DFT results

crystal	symmetry	system	method	remark	E_surf [J m-2]
K1 P2 Rb1 Zn2	P-3m1, trigonal	(11-20) surface, 8.1 Å film	HSE12	doubtful: it includes the strain energy of another functional's geometry	0.49